First-principles data

rev-vdW-DF2 predicts that cyclo[C(CH2CH3)(SiCl2)CHCHCHCH]* → EtCp* + SiCl2* on Si-terminated CoSi2(111) has a transition-state C–Si bond length for the bond being broken of 2.70 Å, an imaginary frequency of the transition state (magnitude, rigid slab) of 133 cm-1, a net adsorbate charge at the transition state from Bader analysis of -1.15 e and a zero-point energy correction to the forward activation energy of -0.04 eV. r²SCAN predicts that an In atom (bonded to 6 O at 2.10 to 2.47 Å) in amorphous In-Ga-Zn oxide (In:Ga:Zn = 2:1:1) (defect-free, quenched sample 7) (remark: such values missed their lab check, which had only other elements; a learned potential made the glass) has a ¹¹⁵In quadrupolar coupling constant C_Q of 267 MHz and an EFG asymmetry parameter η of 0.71. ωB97X-D3(BJ) predicts that gaseous TaCl4(OAc) (name: (acetato)tetrachlorotantalum) has a distance from the Ta centre to the nearest ligand Cl atom of 2.270 Å, a longest Ta(center)–Cl(ligand) distance of 2.320 Å, a distance from central Ta to ligand O of 2.146 Å, a minimum bond angle θ(Cl–Ta–Cl) of 93 deg, a max. bond angle Cl-Ta-Cl of 170 deg and a narrowest Cl–Ta–O angle of 85 deg. ωB97M-V//ωB97X-D3(BJ) gives the gas-phase dissociation Ga(NMe2)2⁺ → Ga(NMe2)⁺ + NMe2 (remark: not checked against measurements) a dissociation energy D_0 of 2.12 eV. harmonic transition-state theory on RPBE//rev-vdW-DF2 predicts that Ru(tmm)(CO)* → Ru(CO)* + tmm* on the Ru(10-11) surface (tmm: trimethylenemethane) (remark: no saddle was found on the path) has a 200 °C forward rate constant, log10(k/s⁻¹) of 5.8, a 300 °C forward rate constant, log10(k/s⁻¹) of 7.3, a 400 °C forward rate constant, log10(k/s⁻¹) of 8.3 and a log10 kb (s⁻¹ per site, unit coverages) at 300 °C of 7.2. harmonic transition-state theory on optB88-vdW//rev-vdW-DF2 gives MoF5* + Si* → MoF4* + SiF* on Si-terminated Mo3Si(110) (remark: the same calculation in rev-vdW-DF2 missed its lab check on barriers; the path may rise further; only an estimate, as no saddle converged) a log10 of the forward rate constant in s⁻¹ at 200 °C, per site at unit coverages of 5.5, a log10 of the forward rate constant in s⁻¹ at 300 °C, per site at unit coverages of 6.7 and a log10 of the forward rate constant in s⁻¹ at 400 °C, per site at unit coverages of 7.6. r2SCAN-D4//ωB97X-D3(BJ) predicts that gas-phase GeBr homolysis to Ge and Br (remark: not checked against measurements; an atom's spin-orbit lowering may be too small) has a bond cleavage energy at 0 K of 3.66 eV. r2SCAN+rVV10 gives a t-Hf0.5Zr0.5O2 (101) slab in vacuum (P42/nmc, 6 cation layers) (indexed on a 3.6 × 3.6 × 5.2 Å cell, Hf and Zr in alternate planes, 1×2 cell, bare) (remark: not checked against measurements) an interplanar spacing of cation planes 1 and 2, indexed from the surface with the higher vacuum energy level of 2.901 Å, an interplanar spacing of cation planes 2 and 3, indexed from the surface with the higher vacuum energy level of 2.939 Å, an interplanar spacing of cation planes 3 and 4, indexed from the surface with the higher vacuum energy level of 2.940 Å, an interplanar spacing of cation planes 4 and 5, indexed from the surface with the higher vacuum energy level of 2.947 Å and an interplanar spacing of cation planes 5 and 6, indexed from the surface with the higher vacuum energy level of 2.904 Å. RPBE on r2SCAN+rVV10 geometries predicts that single Cu atom on freestanding 1T-ZrS2 monolayer with one S vacancy in the top S layer (remark: not checked against measurements) has a top-to-bottom penetration barrier (Eb) from the as-landed adsorbed state of 1.55 eV and an out-of-plane diffusion barrier across the sheet from the bottom side, from the landing site of 1.41 eV. HSE06 (relaxed in HSE06) predicts that an O vacancy holding two H in amorphous In-Ga-Zn oxide (In:Ga:Zn = 1:3:6) (remark: a learned potential made the glass; not checked against measurements) has a SD over sites of the vacancy-filling reaction energy per H atom, H2 gas as source, charge 0 before and 0 after filling, EF = E_CBM of 0.24 eV and a SD over sites of the vacancy-filling reaction energy per H atom, H2 gas as source, charge +2 before and 0 after filling, EF = E_CBM of 0.27 eV. r²SCAN gives Pca2₁ Hf0.5Zr0.5O2 with 6.25% Al on cation sites, compensated by vacancies on 1.56% of O sites ((111) film at -1% biaxial strain, one quasi-random Hf15Zr15Al2O63 cell) (remark: not checked against measurements) a calculated band gap (counting any defect levels) of 4.1 eV. HISS + transition-state theory with a kT/h prefactor predicts that an O vacancy near the interface of amorphous SiO2 on amorphous InGaZnO4 (model 2) (0.5 Å into the amorphous SiO2 from interface 2, total charge +2, reaction: H in the O vacancy + H on a nearby anion → the vacancy + H2) (remark: one path at one site in one model; the reactants have a lower arrangement; not checked against measurements) has a log10 of the ZPE-corrected forward rate constant in s⁻¹ at 125 °C of 10.4 and a log10 of the ZPE-corrected forward rate constant in s⁻¹ at 400 °C of 11.6.